Simulation summary

Task: estimate the PBEsol on r²SCAN+rVV10 geometries result for a shorted Hf0.5Zr0.5O2 FeCAP (Pca21 phase, (001) orientation) with CoAl(110) on both sides (8 cation planes thick, ordered alloy, CsCl-type CoAl strained to fit the film, abrupt single-domain model, polarization counted from cubic fluorite, polarized from bottom to top, with one O vacancy in the outermost layer at the top interface, one per 79 Å², neutral cell) (remark: not checked against measurements; the electrode is strained by up to 6.9%; the defect may be spread over several sites).
Answer: energy of vacancy formation (uncorrected, O2 reservoir at 0 K) 3.94 eV

Task: estimate the PBEsol on r²SCAN+rVV10 geometries result for a wurtzite AlN(0001) film sandwiched between two W(110) electrodes under short-circuit boundary conditions (8 cation planes thick, bcc W strained to fit the film, abrupt single-domain model, polarized from bottom to top, with one N vacancy in the layer of cation plane 6 from the bottom, one per 42 Å², neutral cell) (remark: not checked against measurements).
Answer: energy of vacancy formation (uncorrected, N2 reservoir at 0 K) 5.10 eV

Task: estimate the PBEsol on r²SCAN+rVV10 geometries result for a shorted capacitor of wurtzite AlN (0001) between RhAl(110) electrodes (8 cation planes thick, CsCl-type RhAl strained to fit the film, abrupt single-domain model, polarized from bottom to top, with one N vacancy in the outermost layer at the top interface, one per 83 Å², neutral cell) (remark: not checked against measurements; the electrode is strained by up to 6.4%).
Answer: energy of vacancy formation (uncorrected, N2 reservoir at 0 K) 3.10 eV

Q: What does r²SCAN+rVV10 give for a wurtzite AlN(0001) slab between two RuAl(110) contacts held at equal potential (8 cation planes thick, CsCl-type RuAl strained to fit the film, abrupt single-domain model, polarized from bottom to top, with one N vacancy in the outermost layer at the bottom interface, one per 83 Å², neutral cell) (remark: not checked against measurements; the electrode is strained by up to 6.2%; an electrode reconstructed)?
A: The energy of vacancy formation (uncorrected, N2 reservoir at 0 K) is 2.46 eV, the net electrons gained by the bottom electrode's host atoms from the defect (QTAIM) is 1.43 and the net electrons gained by the top electrode's host atoms from the defect (QTAIM) is -0.08.